compound & case & method & remark & result \\
\hline
OH-terminated amorphous SiO₂ (4.1 OH nm⁻²) & reaction [C2H5O]* + MoOCl4 → Cl* + [C2H5O]MoOCl3 at a full inhibitor layer of ethanol (bound by EtOH + OH* → C2H5O* + H2O; 3.4 per nm²), A = 1.45 nm² per cell & r²SCAN+rVV10 & not checked against measurements; an unconfirmed saddle; one patch of a glass that a learned potential made; the slab has a lower form & saddle-point energy relative to the isolated reactants 0.50 eV; activation barrier from the adsorbed state 1.14 eV \\
OH-terminated amorphous Al₂O₃ (7.2 OH nm⁻²) & reaction O-H* + MoO2Cl2 → O-MoO2Cl* + HCl at a full inhibitor layer of hexafluoroacetylacetone (enol) (bound by Hhfac + OH* → C5HO2F6* + H2O; 2.7 per nm²), less one molecule per cell,, A = 1.11 nm² per cell & rev-vdW-DF2//r²SCAN+rVV10 & not checked against measurements; one patch of a glass that a learned potential made; the slab has a lower form & saddle-point energy relative to the isolated reactants 0.21 eV; activation barrier from the adsorbed state 0.69 eV; reaction energy from the separated reactants to the adsorbed products 0.00 eV; overall reaction energy, separated reactants to separated products 0.07 eV \\